Simulation summary

compound	case	functional	remark	minimum segregation energy over all sites, relative to a substitutional site in bulk NiSi (negative if bound) [eV]
nickel substituted for silicon at the (110) twin boundary in MnP-structured NiSi	antisite areal density 1/0.68 nm⁻²	GGA-PBEsol	not checked against measurements	-1.01